## Ba3Al10GeO20 in C2/m
r2SCAN shifted to the HSE06 gap results
long-wavelength index of refraction: 1.70
clamped-ion dielectric permittivity ε(∞): 2.89
index of refraction at 589 nm: 1.72
Δn (long-wavelength limit): 0.020
Δn(589 nm): 0.021
Abbe number: 65

## Sr4PBr5 in C2/m
r2SCAN+rVV10 shifted to the HSE06 gap results
long-wavelength index of refraction: 1.92
clamped-ion dielectric permittivity ε(∞): 3.67
index of refraction at 589 nm: 2.01
Δn (long-wavelength limit): 0.035
Δn(589 nm): 0.064
Abbe number: 11

## olivine-type NaTmGeO4
r2SCAN shifted to the HSE06 gap results
long-wavelength index of refraction: 1.72
clamped-ion dielectric permittivity ε(∞): 2.96
index of refraction at 589 nm: 1.74
Δn (long-wavelength limit): 0.027
Δn(589 nm): 0.028
Abbe number: 52

## CoTiI6 in C2/m
r2SCAN+U+rVV10 shifted to the HSE06 gap results
long-wavelength index of refraction: 2.59
clamped-ion dielectric permittivity ε(∞): 6.70
index of refraction at 589 nm: 3.62
Δn (long-wavelength limit): 0.210
Δn(589 nm): 1.111
lowest photon energy with direct absorption coefficient α_dir ≥ 1 μm⁻¹: 1.82 eV

## CsW3Br3Cl4 in P-31c
r2SCAN+U+rVV10 shifted to the HSE06 gap results
long-wavelength index of refraction: 2.18
clamped-ion dielectric permittivity ε(∞): 4.76
index of refraction at 589 nm: 2.29
Δn (long-wavelength limit): 0.023
Δn(589 nm): 0.028
Abbe number: 15

## C17H13Cl2NO4 in P-1
r2SCAN+rVV10 shifted to the HSE06 gap results
long-wavelength index of refraction: 1.80
clamped-ion dielectric permittivity ε(∞): 3.23
index of refraction at 589 nm: 1.86
Δn (long-wavelength limit): 0.326
Δn(589 nm): 0.393
Abbe number: 14

## NiTeI2 in P2_1/m
r2SCAN+U+rVV10 shifted to the HSE06 gap results
long-wavelength index of refraction: 2.92
clamped-ion dielectric permittivity ε(∞): 8.52
index of refraction at 589 nm: 3.39
Δn (long-wavelength limit): 0.649
Δn(589 nm): 1.264
lowest photon energy with direct absorption coefficient α_dir ≥ 1 μm⁻¹: 0.88 eV

## MgHgS2 in Cm
r2SCAN shifted to the HSE06 gap results
long-wavelength index of refraction: 2.33
clamped-ion dielectric permittivity ε(∞): 5.42
index of refraction at 589 nm: 2.63
Δn (long-wavelength limit): 0.031
Δn(589 nm): 0.170
lowest photon energy with direct absorption coefficient α_dir ≥ 1 μm⁻¹: 2.07 eV

## AgNbO3 in R3c
r2SCAN shifted to the HSE06 gap results
long-wavelength index of refraction: 2.35
clamped-ion dielectric permittivity ε(∞): 5.53
index of refraction at 589 nm: 2.45
Δn (long-wavelength limit): 0.111
Δn(589 nm): 0.129
Abbe number: 17

## PbMnIn2I6 in R3
r2SCAN+U+rVV10 shifted to the HSE06 gap results
long-wavelength index of refraction: 2.41
clamped-ion dielectric permittivity ε(∞): 5.78
index of refraction at 589 nm: 2.62
Δn (long-wavelength limit): 0.071
Δn(589 nm): 0.096
Abbe number: 7.6

## K2Zn(SeO3)2 in R-3m
r2SCAN shifted to the HSE06 gap results
long-wavelength index of refraction: 1.79
clamped-ion dielectric permittivity ε(∞): 3.20
index of refraction at 589 nm: 1.82
Δn (long-wavelength limit): 0.160
Δn(589 nm): 0.174
Abbe number: 42

## Zn2SiO4-III
r2SCAN shifted to the HSE06 gap results
long-wavelength index of refraction: 1.68
clamped-ion dielectric permittivity ε(∞): 2.82
index of refraction at 589 nm: 1.70
Δn (long-wavelength limit): 0.017
Δn(589 nm): 0.019
Abbe number: 53
experiment: Zn2SiO4 (willemite, R-3): refractive index = 1.691 (at 589 nm), size of the birefringence = 0.03 (at 589 nm)

## Cs5RbH6 in C2/m
r2SCAN+rVV10 shifted to the HSE06 gap results
long-wavelength index of refraction: 1.69
clamped-ion dielectric permittivity ε(∞): 2.86
index of refraction at 589 nm: 1.75
Δn (long-wavelength limit): 0.000
Δn(589 nm): 0.000
Abbe number: 14

## RbBa2IO6 in R-3
r2SCAN shifted to the HSE06 gap results
long-wavelength index of refraction: 1.81
clamped-ion dielectric permittivity ε(∞): 3.26
index of refraction at 589 nm: 1.83
Δn (long-wavelength limit): 0.011
Δn(589 nm): 0.012
Abbe number: 48

## LaCoAsO6 in C2
r2SCAN+U shifted to the HSE06 gap results
long-wavelength index of refraction: 2.19
clamped-ion dielectric permittivity ε(∞): 4.81
index of refraction at 589 nm: 2.31
Δn (long-wavelength limit): 0.149
Δn(589 nm): 0.202
Abbe number: 12

## K2CeCu2Se4 in C2/m
r2SCAN+rVV10 shifted to the HSE06 gap results
long-wavelength index of refraction: 2.67
clamped-ion dielectric permittivity ε(∞): 7.12
index of refraction at 589 nm: 3.16
Δn (long-wavelength limit): 0.545
Δn(589 nm): 1.286
lowest photon energy with direct absorption coefficient α_dir ≥ 1 μm⁻¹: 1.29 eV

## Ba2P7I in P2_1/m
r2SCAN+rVV10 shifted to the HSE06 gap results
long-wavelength index of refraction: 2.67
clamped-ion dielectric permittivity ε(∞): 7.13
index of refraction at 589 nm: 2.92
Δn (long-wavelength limit): 0.030
Δn(589 nm): 0.040
lowest photon energy with direct absorption coefficient α_dir ≥ 1 μm⁻¹: 2.69 eV

## CaSnI4 in P2/m
r2SCAN+rVV10 shifted to the HSE06 gap results
long-wavelength index of refraction: 2.28
clamped-ion dielectric permittivity ε(∞): 5.22
index of refraction at 589 nm: 2.45
Δn (long-wavelength limit): 0.068
Δn(589 nm): 0.091
Abbe number: 10

## C3H5N2O4PZn in P2_1/c
r2SCAN+rVV10 shifted to the HSE06 gap results
long-wavelength index of refraction: 1.63
clamped-ion dielectric permittivity ε(∞): 2.67
index of refraction at 589 nm: 1.65
Δn (long-wavelength limit): 0.104
Δn(589 nm): 0.112
Abbe number: 47

## BaNi4O8 in R-3m
r2SCAN+U shifted to the HSE06 gap results
long-wavelength index of refraction: 2.40
clamped-ion dielectric permittivity ε(∞): 5.78
index of refraction at 589 nm: 2.73
Δn (long-wavelength limit): 0.429
Δn(589 nm): 0.661
lowest photon energy with direct absorption coefficient α_dir ≥ 1 μm⁻¹: 1.92 eV

## C8H10BaN2O7 in C2/c
r2SCAN+rVV10 shifted to the HSE06 gap results
long-wavelength index of refraction: 1.66
clamped-ion dielectric permittivity ε(∞): 2.76
index of refraction at 589 nm: 1.68
Δn (long-wavelength limit): 0.143
Δn(589 nm): 0.157
Abbe number: 48

## C6H4CuN6O2 in P2_1/m
r2SCAN+rVV10 shifted to the HSE06 gap results
long-wavelength index of refraction: 1.69
clamped-ion dielectric permittivity ε(∞): 2.87
index of refraction at 589 nm: 1.72
Δn (long-wavelength limit): 0.131
Δn(589 nm): 0.136
Abbe number: 31

## Sr3ZnRu2O9 in P2_1/c
r2SCAN shifted to the HSE06 gap results
long-wavelength index of refraction: 2.49
clamped-ion dielectric permittivity ε(∞): 6.20
index of refraction at 589 nm: 2.74
Δn (long-wavelength limit): 0.023
Δn(589 nm): 0.049
lowest photon energy with direct absorption coefficient α_dir ≥ 1 μm⁻¹: 2.71 eV

## CuC10N2H8Cl4 in P-1
r2SCAN+rVV10 shifted to the HSE06 gap results
long-wavelength index of refraction: 1.77
clamped-ion dielectric permittivity ε(∞): 3.13
index of refraction at 589 nm: 1.80
Δn (long-wavelength limit): 0.303
Δn(589 nm): 0.323
Abbe number: 30

## SbBO4 in I4_1/amd
r2SCAN shifted to the HSE06 gap results
long-wavelength index of refraction: 1.95
clamped-ion dielectric permittivity ε(∞): 3.81
index of refraction at 589 nm: 1.99
Δn (long-wavelength limit): 0.008
Δn(589 nm): 0.001
Abbe number: 40

## Ag2FeInO4 in P-3m1
r2SCAN+U shifted to the HSE06 gap results
long-wavelength index of refraction: 2.31
clamped-ion dielectric permittivity ε(∞): 5.36
index of refraction at 589 nm: 2.47
Δn (long-wavelength limit): 0.110
Δn(589 nm): 0.163
lowest photon energy with direct absorption coefficient α_dir ≥ 1 μm⁻¹: 2.69 eV

## CaLaCuS3 in Pnma
r2SCAN shifted to the HSE06 gap results
long-wavelength index of refraction: 2.58
clamped-ion dielectric permittivity ε(∞): 6.68
index of refraction at 589 nm: 2.81
Δn (long-wavelength limit): 0.034
Δn(589 nm): 0.049
lowest photon energy with direct absorption coefficient α_dir ≥ 1 μm⁻¹: 2.57 eV

## C3H9N9O in P2_1
r2SCAN+rVV10 shifted to the HSE06 gap results
long-wavelength index of refraction: 1.71
clamped-ion dielectric permittivity ε(∞): 2.92
index of refraction at 589 nm: 1.73
Δn (long-wavelength limit): 0.174
Δn(589 nm): 0.188
Abbe number: 38

## LiPtIO6 in P-31c
r2SCAN shifted to the HSE06 gap results
long-wavelength index of refraction: 2.15
clamped-ion dielectric permittivity ε(∞): 4.61
index of refraction at 589 nm: 2.22
Δn (long-wavelength limit): 0.275
Δn(589 nm): 0.315
Abbe number: 22

## NdAl3(BO3)4 in R32
r2SCAN shifted to the HSE06 gap results
long-wavelength index of refraction: 1.73
clamped-ion dielectric permittivity ε(∞): 2.99
index of refraction at 589 nm: 1.74
Δn (long-wavelength limit): 0.058
Δn(589 nm): 0.060
Abbe number: 76
experiment: refractive index = 1.72 (huntite, along c)

## SrFeRhO6 in P312
r2SCAN+U shifted to the HSE06 gap results
long-wavelength index of refraction: 2.70
clamped-ion dielectric permittivity ε(∞): 7.31
index of refraction at 589 nm: 3.14
Δn (long-wavelength limit): 0.428
Δn(589 nm): 0.334
lowest photon energy with direct absorption coefficient α_dir ≥ 1 μm⁻¹: 1.56 eV

## Y3PdO6 in R-3
r2SCAN shifted to the HSE06 gap results
long-wavelength index of refraction: 2.10
clamped-ion dielectric permittivity ε(∞): 4.42
index of refraction at 589 nm: 2.22
Δn (long-wavelength limit): 0.001
Δn(589 nm): 0.027
lowest photon energy with direct absorption coefficient α_dir ≥ 1 μm⁻¹: 2.45 eV